Simulation summary

formula  space group  functional  remark  result
Hf4Co2In3Ga2  P2/m  r²SCAN  -  number of 5d electrons per hafnium atom in filled states 3.1; barycentre of the filled part of the Hf 5d band referenced to the Fermi energy -2.44 eV; number of 3d electrons per cobalt atom in filled states 7.8; barycentre of the filled part of the Co 3d band referenced to the Fermi energy -2.26 eV; number of 5s electrons per indium atom in filled states 1.0; barycentre of the filled part of the In 5s band referenced to the Fermi energy -6.04 eV
RbCoTiS$_{3}$  P2$_{1}$/m  r²SCAN  With all its spins parallel, the crystal lies 25 meV per spin above this order in r2SCAN, which is far less than in the model. So its spins don't follow the model, and none of these values can be relied on  T$_{CW}$ -323 K
Ti6BTe2  P-62m  r²SCAN  -  closest Ti–B contact distance 2.36 Å; closest Ti–Te contact distance 2.79 Å
Y$_{3}$CBr$_{5}$  P-1  r2SCAN+rVV10  -  electron effective mass m$_{n}$* (density of states) 2.8 m0; effective density of states at the conduction band edge at 300 K 1.2e+20 cm⁻³; spacing of the two lowest CBs 0.54 eV; m$_{h}$ 1.1 m0; hole DOS mass m$_{dh}$ 1.8 m0; effective density of states in the valence band at 300 K 6.3e+19 cm⁻³
ordered In$_{0.75}$Ga$_{0.25}$Sb  P-43m  HSE06  -  theoretical lowest direct bandgap 0.40 eV; bandgap calculated with spin–orbit coupling (SOC) 0.15 eV; theoretical direct gap E$_{g}$,dir with spin-orbit coupling included 0.15 eV
Sc3RhO  Cmcm  r²SCAN  -  number of 3d electrons per scandium atom in filled states 1.7; barycentre of the filled part of the Sc 3d band referenced to the Fermi energy -2.12 eV; number of 4d electrons per rhodium atom in filled states 8.4; barycentre of the filled part of the Rh 4d band referenced to the Fermi energy -2.92 eV; number of 2p electrons per oxygen atom in filled states 5.0; barycentre of the filled part of the O 2p band referenced to the Fermi energy -6.38 eV
Zr$_{2}$TiSnO$_{8}$  P2  r²SCAN  -  stiffness coefficient c$_{44}$ 58.3 GPa; stiffness coefficient c$_{55}$ 104 GPa; stiffness coefficient c$_{66}$ 87.2 GPa; stiffness coefficient c$_{15}$ 0.4 GPa; stiffness coefficient c$_{25}$ -11.5 GPa; stiffness coefficient c$_{35}$ -0.3 GPa
Na$_{2}$MgPdH$_{6}$  P4/mmm  r²SCAN  -  Fermi-level density of states 0.074 per eV per atom
CsPtO$_{2}$  Cmcm  HSE06  -  theoretical lowest direct bandgap 1.64 eV
VPd$_{3}$Pt$_{2}$  Cmmm  r²SCAN  -  maximum ρλ over the transport axes 14.9 ×10⁻¹⁶ Ω m²; spin polarization P of the electric current 0.0 %
Ca$_{4}$ZnCoSi$_{4}$O$_{14}$  P-4  r2SCAN+U  -  ratio of bulk to shear moduli (K/G) 2.70; longitudinal wave velocity 6.59 km s⁻¹; shear sound velocity 3.28 km s⁻¹; average acoustic velocity 3.68 km s⁻¹; θ$_{D}$ 470 K; amorphous limit of the lattice thermal conductivity 1.3 W/mK
Ti$_{5}$Rh$_{3}$  Im-3m  r²SCAN  -  plasma energy ħω_p 3.60 eV; RMS Fermi velocity 2.48 ×10⁵ m/s; bulk resistivity × electron mean free path 10.7 ×10⁻¹⁶ Ω m²
MnPd2Au2  C2/m  r²SCAN  -  number of 3d electrons per manganese atom in filled states 5.4; barycentre of the filled part of the Mn 3d band referenced to the Fermi energy -3.33 eV; number of 4d electrons per palladium atom in filled states 9.5; barycentre of the filled part of the Pd 4d band referenced to the Fermi energy -2.49 eV; number of 5d electrons per gold atom in filled states 9.7; barycentre of the filled part of the Au 5d band referenced to the Fermi energy -4.52 eV
Ca2LaAu3  Cmmm  r²SCAN  -  optical dielectric constant (real part, 633 nm) -8.2; imaginary part of the dielectric function at 633 nm 7.9
LaTa2O6  C2/m  r²SCAN  -  volume 14.2 Å³ per atom
silver hexafluoroantimonate  R-3  r2SCAN with spin–orbit coupling  -  spin splitting of the valence band 0.00 meV; α (VB spin splitting) 0.00 eV Å; spin-splitting energy ΔE (CB) 0.00 meV; spin-splitting parameter α of the conduction band 0.00 eV Å